DFT results

compound, system, method, remark, energy of the final state relative to the neutral site alone and H2O in the gas [eV]
an O vacancy near the interface of SiO2 on the polar faces of 4H-SiC, "2.6 Å into the amorphous SiO2 from interface 2, the C face, (000-1), of 4H-SiC against SiO2, total charge 0, reaction: Si-Si + H2O → Si-OH + H-Si", HISS, one path at one site in one model; an end point may not be fully relaxed; not checked against measurements, -2.43
a regular Al-O bond near the interface of Al2O3 on Si(001), "1.8 Å into the amorphous Al2O3 from interface 1, the upper (001) face of Si against Al2O3, total charge 0, reaction: Al-O + H2O → Al-OH + H-O", DFT (r2SCAN), one path at one site in one model; an end point may not be fully relaxed; not checked against measurements, -0.52